Computed values

compound; system; functional; remark; Cl-H distance at the transition state (a bond that the reaction breaks) [Å]; lower bound on the transition state's imaginary frequency [cm-1]
Al2O3 (amorphous, F coverage 7.2 nm⁻²); etch step HCl(g) → Cl (on 1 Al) + H (on 1 O), with the surface's O-Al and O-Al parted (HCl splitting its H-Cl bond, starting over Al and O), 1.11 nm² cell; r2SCAN+rVV10; "one patch of a glass that a learned potential made; the surface is metastable, as it has a lower form"; 1.45; 509